DFT results

Calculations on Si substituting for As in LaRhAsO (P4/nmm) (1 in 8) with DFT (PBEsol) yield a substitution energy of -0.27 eV.
Calculations on a neutral Fe-on-Ga antisite (next to 4 Fe, 9 Ga and 1 Sc) in ScFe5Ga7 (Imm2) (26-atom cell, from the pure elements) with MACE-MPA-0 (machine-learned potential) yield a formation energy of 0.73 eV.
Calculations on ordered SrAs1.5P1.5 (Cm, #8) with r2SCAN meta-GGA yield a density of 4.274 g/cm³, a mean distance to the nearest neighbour of 2.516 Å, a lattice constant a of 9.436 Å, a lattice constant b of 7.546 Å, a lattice constant c of 5.843 Å and a β of the conventional cell of 113.0 °.
With r2SCAN meta-GGA, we obtain for Sc4HfN4 (I4/m) a volume of 12.9 Å³ per atom.
Calculations on a neutral Ga vacancy defect (site 1 of 3) in Ga3PtY4 (P1, #1) (32-atom cell) with r2SCAN meta-GGA yield a density of states within about 0.4 eV of the Fermi level of 0.709 states/eV per atom.
With HSE06 hybrid DFT, we obtain for substitutional Cu on the Pt site (site 3 of 4) in PdPt9Ti2 (P4/mmm, #123) (1 in 18) a substitution energy of 0.45 eV.
Calculations on a (1 0 1)-oriented Nb5Te4 surface (I4/m, #87) (10.3 Å film) with HSE06 hybrid DFT yield a density of states within about 0.2 eV of the Fermi level of 0.374 states/eV per atom.
With r2SCAN meta-GGA, we obtain for a (11-20)-oriented CrIr2Pd surface (R-3m, #166) (13.4 Å film) a calculated band gap of 0.00 eV.
With DFT-LDA, we obtain for substitutional Sr on the Np site in H3Np (P-3m1, #164) (1 in 12) a density of states within about 0.4 eV of the Fermi level of 1.218 states/eV per atom, a spin polarisation near the Fermi level of 7.43 %, a net spin moment of the cell of 4.191 μB and a largest spin moment on one atom of 2.785 μB.
Calculations on a (10-10)-oriented PbS2Sn surface (P-3m1, #164) (4.7 Å film) with DFT (PBEsol) yield a surface energy of 0.30 J/m².
Calculations on a thin (100)-oriented layer of ordered W0.5Mo0.5 (about 8 Å thick) with HSE06 hybrid DFT yield a work function of 3.96 eV.
Calculations on Au2CuIn2Sn (P-4m2) with optB86b-vdW yield a density of states within about 0.4 eV of the Fermi level of 0.374 states/eV per atom.
With BLYP, we obtain for PbCd3SSe3 (Pmm2) (remark: doubtful) a hole mass (harmonic mean over directions) of 0.994 m_e.
With HSE06+D3(BJ), we obtain for substitutional Sb on the Sn site in HfS2Se2Sn (P-3m1, #164) (1 in 4) (remark: doubtful: it includes the strain energy of another functional's geometry) a substitution energy of 1.36 eV.
With r2SCAN meta-GGA, we obtain for a (10-10)-oriented Al2CIn surface (P63/mmc, #194) (5.4 Å film) a work function of 4.05 eV.
With r2SCAN meta-GGA, we obtain for FeMnPtPd2Ni3 (Pm) a bulk modulus of 184 GPa.
With DFT (PBEsol), we obtain for Pd2SnU2 (P4/mbm, #127) a net magnetic moment of 0.83 μB per atom.
With r2SCAN meta-GGA, we obtain for a thin (110)-oriented layer of AuCa2Pd (about 10 Å thick) a calculated band gap of 0.00 eV.
Calculations on the (11-20) surface of Co3PdNi (R3m) (7.6 Å film) with r2SCAN meta-GGA yield a net magnetic moment of 1.33 μB per atom.
Calculations on Si substituting for Cd in Cd2SnO4 (Pbam) (1 in 8) with r2SCAN meta-GGA yield a substitution energy of 0.29 eV.
With DFT (PBEsol), we obtain for the (10-10) surface of RbLi2SbBr6 (R-3) (7.9 Å film) an electron affinity of 4.55 eV.
With r2SCAN meta-GGA, we obtain for a neutral Sr vacancy defect (10-fold site) in Cr2O8Sr3 (R-3m, #166) (26-atom cell) a density of states within about 0.4 eV of the Fermi level of 0.375 states/eV per atom, a spin polarisation near the Fermi level of 64.35 %, a net spin moment of the cell of 2 μB and a largest spin moment on one atom of 0.983 μB.
With r2SCAN meta-GGA, we obtain for substitutional Ti on the Hf site (3-fold site) in AsBiHf4P2 (P-6m2, #187) (1 in 16) a lattice constant a of 3.759 Å, a lattice constant c of 12.95 Å, a mean distance from the doped site to its 3 nearest neighbours of 2.482 Å and a change in volume per atom of -0.660 %.
Calculations on substitutional Pd on the Nb site in cubic double perovskite AlNbO6Sr2 (1 in 4) with DD-RSH-CAM yield a calculated widest gap near the Fermi level of 4.089 eV, a calculated gap between filled and empty levels of 0.000 eV, a net spin moment of the cell of 1 μB and a largest spin moment on one atom of 0.084 μB.